DFT results

PBEsol run on rutile tin dioxide(100) surface (space group P42/mnm), d_slab = 4.8 Å finished: specific surface energy = 1.27 J/m2
HSE06@PBE run on Cs2FH(11-20) surface (space group R-3m), d_slab = 6.5 Å finished: ionization energy = 3.86 eV
HSE06@PBE run on alpha-O6Pb3S, 2D sheet, 1L finished: ionization energy = 6.75 eV
PBE run on CoNiSi6Ti (space group P3m1), neutral V_{Ti}, 36-atom supercell finished: average outward movement of the atoms coordinating the defect site = -0.055 Å, maximum host-atom displacement Δr_max = 0.070 Å
r2SCAN run on MoN4TaW2(11-20) surface (space group P3m1), d_slab = 4.3 Å finished: density of states N(E) averaged over approximately E_F ± 0.2 eV = 0.411 states/eV per atom
PET-OMat-S (machine-learned potential) run on Pb2SSe (space group P3m1), (11-20) surface, 10.1 Å film finished: specific surface energy = 0.12 J/m2
PBE0@PBE run on Ge2HfN8Si2Zr (space group Pm) finished: calculated electronic band gap = 3.92 eV
PBEsol run on tetragonal molybdenum dioxide(100) surface, d_slab = 6.9 Å finished: density of states N(E) averaged over approximately E_F ± 0.2 eV = 0.629 states/eV per atom, spin polarization near E_F = 14.12 %
PBE+D3(BJ) run on HfNbS6Sn (space group P3m1), Ta_{Hf}, substituted fraction x = 1/4 finished: substitution energy = 1.71 eV
PBE+D3(BJ) run on tellurium-I, Sb_{Te}, substituted fraction x = 1/27 finished: a-axis length = 4.337 Å, c-axis length = 5.877 Å, average nearest-neighbor distance at the 2-coordinate dopant site = 2.926 Å, atomic volume change ΔΩ/Ω_0 = -0.490 %
HSE06@PBE run on ZrCl2, sheet finished: calculated electronic band gap = 1.54 eV
r2SCAN run on C3Hf2Zr (space group C2/m) finished: mean separation ⟨d⟩ between carbon and its 6 closest neighbors = 2.330 Å
r²SCAN+rVV10 run on GeN8PbSi4 (space group Pm) (remark: doubtful: it includes the strain energy of another functional's geometry) finished: mixing enthalpy with respect to Pm GeSi2N4 and Pm PbSi2N4 = 44.31 meV/atom
optB88-vdW run on ReSe4W (space group Cm), 2D sheet, number of layers: 2 finished: cleavage energy = 0.42 J/m2
PET-OMAD-S (machine-learned potential) run on HfZrC2 (space group P4/mmm) finished: mean atomic volume = 12.5 Å3/atom
PBE run on Li2O7PbTa2 (space group I4/mmm) finished: calculated largest eigenvalue gap in the neighborhood of the Fermi level = 2.228 eV, calculated highest occupied to lowest unoccupied eigenvalue gap = 2.228 eV
PBE run on Ba2OPbSr (space group P4/mmm) (remark: doubtful) finished: average nearest-neighbour interatomic distance = 2.917 Å, a-axis length = 5.481 Å, mean separation ⟨d⟩ between barium and its 2 closest neighbors = 2.740 Å
PBEsol run on titanium orthosilicate (space group P321), N_{O} (next to 1 Si and 1 Ti), 4.17% N doping finished: a-axis length = 5.271 Å, c-axis length = 9.348 Å, average nearest-neighbor distance at the 2-coordinate dopant site = 1.791 Å, atomic volume change ΔΩ/Ω_0 = 0.389 %
LDA (VWN) run on BiSbTe3 (space group R3m), 2D sheet, 1L finished: calculated smallest valence-to-conduction band gap at the same k-point = 1.005 eV
MACE-MPA-0 (machine-learned potential) run on Mg3Pb2Se6Sn(010) surface (space group C2/m), d_slab = 18.5 Å finished: specific surface energy = 0.32 J/m2
PBE run on BaO6PbRuSn (space group I-4) finished: E_f = -1.52 eV atom⁻¹
HSE03 run on HfO2 (space group Pca21), neutral O vacancy (3-fold site), 24-atom cell finished: calculated largest eigenvalue gap in the neighborhood of the Fermi level = 3.270 eV, calculated highest occupied to lowest unoccupied eigenvalue gap = 1.933 eV; vs lab value: HfO2 (phase not stated): band gap = 6.0 eV (gate dielectric)
LDA run on Ta2O5 (space group Pmmn), (010) surface, 19.7 Å film finished: ionization energy = 5.96 eV
MS2 run on Ge3SnTe4(010) surface (space group Cm), d_slab = 4.2 Å finished: ionization energy = 4.41 eV